First-principles data

We ran r²SCAN on LaZn3As3 in Pnma and found that its shear modulus μ is 39.9 GPa, its Young's modulus is 101 GPa, its ν is 0.26, its crystal density is 6.22 g/cm^3, its bulk modulus is 69.5 GPa and its universal anisotropy index A^U is 0.29.
When TiTa4W5 in P4/mmm is calculated with r²SCAN, the shear modulus μ is 65.5 GPa, the Young's modulus is 180 GPa, the ν is 0.38, the crystal density is 16.9 g/cm^3, the bulk modulus is 243 GPa and the universal anisotropy index A^U is 0.08.
When molybdenum tetraphosphide (MoP4) in No. 15 is calculated with r²SCAN, the shear modulus μ is 105 GPa, the Young's modulus is 254 GPa, the ν is 0.21, the crystal density is 4.48 g/cm^3, the bulk modulus is 141 GPa and the universal anisotropy index A^U is 0.67.
When Ba2Mg16Al in R3m is calculated with r²SCAN, the shear modulus μ is 25.3 GPa, the Young's modulus is 60.6 GPa, the ν is 0.20, the crystal density is 2.31 g/cm^3, the bulk modulus is 33.4 GPa and the universal anisotropy index A^U is 0.07.
We ran r²SCAN on BaF5La in No. 15 and found that its shear modulus μ is 17.1 GPa, its Young's modulus is 47.2 GPa, its ν is 0.38, its crystal density is 5.33 g/cm^3, its bulk modulus is 63.7 GPa and its universal anisotropy index A^U is 11.
When PtRh4Ti5 in No. 123 is calculated with r²SCAN, the shear modulus μ is 65.3 GPa, the Young's modulus is 176 GPa, the ν is 0.35, the crystal density is 9.42 g/cm^3, the bulk modulus is 194 GPa and the universal anisotropy index A^U is 0.26.
We ran r²SCAN on AlPtSn in No. 216 and found that its shear modulus μ is 38.0 GPa, its Young's modulus is 104 GPa, its ν is 0.37, its crystal density is 9.65 g/cm^3, its bulk modulus is 133 GPa and its universal anisotropy index A^U is 0.05.
We ran r²SCAN on TiZn6Zr5 in No. 65 and found that its shear modulus μ is 51.4 GPa, its Young's modulus is 134 GPa, its ν is 0.30, its crystal density is 6.95 g/cm^3, its bulk modulus is 112 GPa and its universal anisotropy index A^U is 1.6.
When La3Ni2Si2 in Immm is calculated with r²SCAN, the shear modulus μ is 24.1 GPa, the Young's modulus is 64.7 GPa, the ν is 0.34, the crystal density is 6.06 g/cm^3, the bulk modulus is 69.0 GPa and the universal anisotropy index A^U is 1.0.
When monoclinic sodium antimony disulfide in No. 15 is calculated with r²SCAN, the shear modulus μ is 15.9 GPa, the Young's modulus is 39.8 GPa, the ν is 0.25, the crystal density is 3.56 g/cm^3, the bulk modulus is 24.6 GPa and the universal anisotropy index A^U is 1.3. Experiment gives NaSbS2 (β, NaCl type, high-temperature modification, Fm-3m) a density of 3.54 g/cm³ (directly measured, not X-ray density).
When AsLaPPd2 in No. 129 is calculated with r²SCAN, the shear modulus μ is 42.8 GPa, the Young's modulus is 115 GPa, the ν is 0.35, the crystal density is 8.08 g/cm^3, the bulk modulus is 124 GPa and the universal anisotropy index A^U is 0.35.
When BCa2Rh in No. 160 is calculated with r²SCAN+rVV10, the shear modulus μ is 16.8 GPa, the Young's modulus is 45.4 GPa, the ν is 0.35, the crystal density is 3.60 g/cm^3, the bulk modulus is 50.1 GPa and the universal anisotropy index A^U is 3.7.
We ran r²SCAN+U on CoF4Mg in No. 109 and found that its shear modulus μ is 43.0 GPa, its Young's modulus is 114 GPa, its ν is 0.33, its crystal density is 3.91 g/cm^3, its bulk modulus is 109 GPa and its universal anisotropy index A^U is 2.4.
When MnPt12Zn3 in No. 123 is calculated with r²SCAN, the shear modulus μ is 80.0 GPa, the Young's modulus is 215 GPa, the ν is 0.35, the crystal density is 18.2 g/cm^3, the bulk modulus is 233 GPa and the universal anisotropy index A^U is 0.48.
When Au3CsRb2Sb2 in No. 166 is calculated with r²SCAN+rVV10, the shear modulus μ is 10.5 GPa, the Young's modulus is 27.1 GPa, the ν is 0.30, the crystal density is 7.14 g/cm^3, the bulk modulus is 21.8 GPa and the universal anisotropy index A^U is 0.84.
When LaYTe2 in R3m is calculated with r²SCAN+rVV10, the shear modulus μ is 32.7 GPa, the Young's modulus is 83.5 GPa, the ν is 0.28, the crystal density is 6.37 g/cm^3, the bulk modulus is 61.9 GPa and the universal anisotropy index A^U is 1.1.
When KC4N3 in P-1 is calculated with r²SCAN, the shear modulus μ is 4.8 GPa, the Young's modulus is 12.6 GPa, the ν is 0.31, the crystal density is 1.50 g/cm^3, the bulk modulus is 9.9 GPa and the universal anisotropy index A^U is 3.8.
When Ir5LaSi2 in No. 71 is calculated with r²SCAN, the shear modulus μ is 89.3 GPa, the Young's modulus is 237 GPa, the ν is 0.33, the crystal density is 14.8 g/cm^3, the bulk modulus is 227 GPa and the universal anisotropy index A^U is 0.78.
We ran r²SCAN on FeGeMn2 in No. 123 and found that its shear modulus μ is 60.2 GPa, its Young's modulus is 152 GPa, its ν is 0.26, its crystal density is 7.53 g/cm^3, its bulk modulus is 108 GPa and its universal anisotropy index A^U is 1.5.
We ran r²SCAN+rVV10 on Th(NO3)2(OH)2·2H2O in No. 15 and found that its shear modulus μ is 20.1 GPa, its Young's modulus is 52.1 GPa, its ν is 0.30, its crystal density is 3.97 g/cm^3, its bulk modulus is 38.4 GPa and its universal anisotropy index A^U is 0.96.
We ran r²SCAN on MgPt4In3 in I4/mmm and found that its shear modulus μ is 36.8 GPa, its Young's modulus is 102 GPa, its ν is 0.39, its crystal density is 13.9 g/cm^3, its bulk modulus is 154 GPa and its universal anisotropy index A^U is 5.6.
We ran r²SCAN on TbZn in No. 221 and found that its shear modulus μ is 32.5 GPa, its Young's modulus is 83.4 GPa, its ν is 0.28, its crystal density is 8.25 g/cm^3, its bulk modulus is 64.1 GPa and its universal anisotropy index A^U is 0.66.
When AlNi5Te2 in No. 139 is calculated with r²SCAN+rVV10, the shear modulus μ is 34.5 GPa, the Young's modulus is 83.8 GPa, the ν is 0.22, the crystal density is 7.44 g/cm^3, the bulk modulus is 46.5 GPa and the universal anisotropy index A^U is 1.6.
We ran r²SCAN on Ti6PtIn in Pm-3 and found that its shear modulus μ is 63.5 GPa, its Young's modulus is 164 GPa, its ν is 0.29, its crystal density is 7.35 g/cm^3, its bulk modulus is 129 GPa and its universal anisotropy index A^U is 0.07.